Simulation summary

compound; space group; case; functional; remark; result
Al3CuNbTi; R3m, rhombohedral; -; r2SCAN+D3(BJ)-ATM; -; "average DOS within approximately ±0.4 eV of the Fermi level 0.593 states/eV per atom; Nb2CuAl3–Ti2CuAl3 mixing energy (R-3m endmembers as reference) 14.15 meV/atom"
Cu2La3; Fmmm, orthorhombic; -; HSE06; -; average DOS within approximately ±0.4 eV of the Fermi level 0.903 states/eV per atom
PdAuSb; P213, cubic; -; r2SCAN+rVV10; doubtful; average DOS within approximately ±0.4 eV of the Fermi level 0.403 states/eV per atom
AlTa3C2 MAX phase; -; under uniaxial strain of +1% in the [1-100] direction; r²SCAN; -; "average DOS within approximately ±0.4 eV of the Fermi level 0.181 states/eV per atom; strain energy 1.637 meV/atom; tension-positive uniaxial stress 3.973 GPa"
Zr2Ge; P4/nmm; -; WC; -; average DOS within approximately ±0.4 eV of the Fermi level 0.730 states/eV per atom
Pb7Ge4Si; P3m1; -; HSEsol+SOC; -; average DOS within approximately ±0.4 eV of the Fermi level 0.284 states/eV per atom
CdCu2GeSeSTe2; Cm, monoclinic; -; MS2; -; average DOS within approximately ±0.4 eV of the Fermi level 0.099 states/eV per atom
Cu2AgLi2; I4/mmm, tetragonal; -; r²SCAN; -; "average DOS within approximately ±0.4 eV of the Fermi level 0.278 states/eV per atom; highest Γ-point phonon frequency of the simulation cell 406.3 cm^-1"
LuNbSe4; C2/c; -; LDA (VWN); -; average DOS within approximately ±0.4 eV of the Fermi level 0.155 states/eV per atom
CaCdSi; P4/nmm; -; PBEsol; -; "average DOS within approximately ±0.4 eV of the Fermi level 0.267 states/eV per atom; highest Γ-point phonon frequency of the simulation cell 264.2 cm^-1"
Sn4InSr; C2/m, monoclinic; -; HISS; -; average DOS within approximately ±0.4 eV of the Fermi level 0.332 states/eV per atom
ZnCaGe; Cmcm, orthorhombic; -; optB88-vdW; -; average DOS within approximately ±0.4 eV of the Fermi level 0.270 states/eV per atom
Sn2Hf; I4/mcm, tetragonal; -; HSE06; -; average DOS within approximately ±0.4 eV of the Fermi level 0.409 states/eV per atom
Y2ZrC2N; C2/m; -; BEEF-vdW; -; "average DOS within approximately ±0.4 eV of the Fermi level 0.425 states/eV per atom; Y2ZrN3–Y2ZrC3 mixing energy (P-3m1 endmembers as reference) -2.242 meV/atom"
In2CuO4; P4/ncc; on the lattice of Bi2CuO4; PBEsol; -; "average DOS within approximately ±0.4 eV of the Fermi level 0.172 states/eV per atom; spin polarization near EF 72.69 %; maximum site-projected spin moment 0.541 Bohr magnetons"
V4Ru6ZnIn; I4/mmm; -; SG4; -; "average DOS within approximately ±0.4 eV of the Fermi level 0.813 states/eV per atom; V2Ru3Zn–V2Ru3In mixing energy (P4/mmm endmembers as reference) 2.782 meV/atom"
hcp Ag; P63/mmc, hexagonal; -; optB88-vdW; -; average DOS within approximately ±0.4 eV of the Fermi level 0.285 states/eV per atom
AgIrHf4; P4/mmm, tetragonal; -; BLYP; -; average DOS within approximately ±0.4 eV of the Fermi level 0.597 states/eV per atom
Cu2Ti3AgPt4; Pmmm, orthorhombic; -; BLYP; -; average DOS within approximately ±0.4 eV of the Fermi level 0.689 states/eV per atom
HfZnSb; P4/nmm, tetragonal; -; r²SCAN; -; "average DOS within approximately ±0.4 eV of the Fermi level 0.351 states/eV per atom; highest Γ-point phonon frequency of the simulation cell 189.7 cm^-1"
Ga2InFe6Ti3; Immm, orthorhombic; -; r²SCAN; doubtful; "average DOS within approximately ±0.4 eV of the Fermi level 0.798 states/eV per atom; spin polarization near EF -36.86 %; highest Γ-point phonon frequency of the simulation cell 308.9 cm^-1; maximum site-projected spin moment 2.608 Bohr magnetons; TiFe2In–TiFe2Ga mixing energy (Fm-3m endmembers as reference) -13.91 meV/atom"
Ru2YGeSi; Fmm2, orthorhombic; -; r²SCAN; -; average DOS within approximately ±0.4 eV of the Fermi level 0.464 states/eV per atom
Zr2VSe6; P-31m, trigonal; -; r2SCAN+D3(BJ); -; "average DOS within approximately ±0.4 eV of the Fermi level 0.386 states/eV per atom; spin polarization near EF 69.72 %; highest Γ-point phonon frequency of the simulation cell 258.3 cm^-1; maximum site-projected spin moment 1.480 Bohr magnetons"
Ni2PdCu; P2/m, monoclinic; -; LDA (VWN); -; "average DOS within approximately ±0.4 eV of the Fermi level 1.456 states/eV per atom; spin polarization near EF -40.79 %; maximum site-projected spin moment 0.570 Bohr magnetons"